First-principles data

hybrid DFT (HSE06) predicts that a tantalum interstitial defect (Ta_i) in beta-Si3N4 (charge +2, spin 3/2, about S6 symmetry, nucleus: N with 3 Si at 1.70 to 1.74 Å, 4.47 Å from the atom with the most spin, mean of 6 alike) has a principal ¹⁴N hyperfine value (smallest in size) of 0.46 MHz, a principal ¹⁴N hyperfine value (middle in size) of 0.47 MHz, a principal ¹⁴N hyperfine value (largest in size) of 0.82 MHz and a core-polarization part of the isotropic ¹⁴N hyperfine coupling of -0.05 MHz.
hybrid DFT (HSE06) predicts that a titanium interstitial defect (Ti_i) in gallium nitride (GaN) (charge +1, spin 3/2, about C3v symmetry, nucleus: N with 4 Ga at 1.96 to 2.03 Å and 1 Ti at 2.38 Å, 2.38 Å from the atom with the most spin, mean of 3 alike) (remark: the ground state is unsure) has a principal ¹⁴N hyperfine value (smallest in size) of 1.59 MHz, a principal ¹⁴N hyperfine value (middle in size) of 1.88 MHz, a principal ¹⁴N hyperfine value (largest in size) of 3.14 MHz and a core-polarization part of the isotropic ¹⁴N hyperfine coupling of -0.29 MHz.